orthorhombic SrSn (111)/monoclinic dicopper tin trisulfide (010) interface; r2SCAN+rVV10; shortest nearest-neighbour distance across the interface 2.79 angstrom; interface dipole (ID) -1.54 eV
fcc platinum (110)/orthorhombic Ca$_3$SiO (100) interface; r2SCAN+rVV10; shortest nearest-neighbour distance across the interface 2.30 angstrom; interface dipole (ID) 3.63 eV
tetragonal pentatungsten trisilicide (101)/monoclinic ditellurium pentoxide (001) interface; r2SCAN+rVV10 (remark: this method failed a lab check: work of separation); work of separation 2.15 J/m2
cubic yttrium nitride (100)/hexagonal tungsten diselenide (0001) heterojunction; r2SCAN+rVV10 with HSE06 band edges; E$_v$(YN) - E$_v$(WSe$_2$) 0.800 eV; E$_c$(YN) - E$_c$(WSe$_2$) 0.449 eV
tetragonal Si$_3$Ge (112) [diamond structure (110)]/orthorhombic yttrium fluoride (010) interface; r2SCAN+rVV10; work of separation 0.463 J/m2; shortest nearest-neighbour distance across the interface 1.70 angstrom; interface dipole (ID) 0.826 eV
P-31m PbSb2O6(11-20) on Fm-3m CaF2(110); r2SCAN+rVV10; work of separation 0.796 J/m2; shortest nearest-neighbour distance across the interface 2.01 angstrom; interface dipole (ID) 1.59 eV
Fm-3m SnTe(100) on P42/mnm MgF2(100); r2SCAN+rVV10 with HSE06 band edges; E$_v$(SnTe) - E$_v$(MgF$_2$) 7.18 eV; E$_c$(SnTe) - E$_c$(MgF$_2$) -2.19 eV
yttrium oxybromide/MoSi$_2$N$_4$ vdW heterojunction; r2SCAN+rVV10 with HSE06 band edges (remark: this method failed a lab check: barrier for holes); E$_v$(MoSi$_2$N$_4$) - E$_v$(YOBr) 2.08 eV
tetragonal Ca$_4$As$_2$O (101) with a NiAs-type rhodium monotelluride (10-11) overlayer; r2SCAN+rVV10 with HSE06 band edges (remark: this method failed a lab check: a barrier's change between two metals on one substrate); Φ$_{Bn}$ 1.21 eV; Φ$_{Bp}$ 0.652 eV
Pa3Al (Pm-3m); DFT-r2SCAN; formation energy per atom -0.12 eV per atom
1T-PtTe$_2$ (0001)/tetragonal AlInAs$_2$ (100) [zincblende (110)] interface; r2SCAN+rVV10 (remark: this method failed a lab check: work of separation); work of separation 0.302 J/m2
single-layer indium monoselenide/platinum (100); r2SCAN+rVV10 with HSE06 band edges (remark: this method failed a lab check: a barrier's change between two contacts, against spectra); Φ$_{Bn}$ 0.631 eV; Φ$_{Bp}$ 1.78 eV